First-principles data

formula; symmetry; functional; remark; result
trigonal Cs2NaTa3O9; P-3m1; r2SCAN-L; doubtful; hole conductivity effective mass (directional harmonic mean) 1.559 m₀
monoclinic PoTe3Se8; P2/m; r2SCAN+D3(BJ); doubtful: the gap is so narrow that the bands may be inverted; hole conductivity effective mass (directional harmonic mean) 0.298 m₀
tetragonal LuHf2NbO8; I-4; r²SCAN; -; hole conductivity effective mass (directional harmonic mean) 2.017 m₀
Rb2TiCl4Br2; I4/mmm; TASK; doubtful; hole conductivity effective mass (directional harmonic mean) 1.775 m₀
monoclinic BaCa2I4Br2; C2; GGA-PBEsol; -; "hole conductivity effective mass (directional harmonic mean) 1.860 m₀; VRH shear modulus G 5.79 GPa; isotropic Young's modulus in the Voigt–Reuss–Hill (VRH) scheme 15.80 GPa; highest phonon frequency at q = 0 for the cell used in the calculation 199.6 cm-1; ΔE_mix vs. P-31m BaCa2Br6 and P-31m BaCa2I6 1.076 meV/atom; Poisson's ratio νH in the Hill approximation 0.363"
orthorhombic CdPb3S3Se; Pmmm; HSEsol; doubtful; hole conductivity effective mass (directional harmonic mean) 0.086 m₀
rhombohedral Ge5SSe2Te2; R3m; HSE; doubtful; hole conductivity effective mass (directional harmonic mean) 0.043 m₀
Cs3KGaI5; P1; SG4; doubtful; hole conductivity effective mass (directional harmonic mean) 2.216 m₀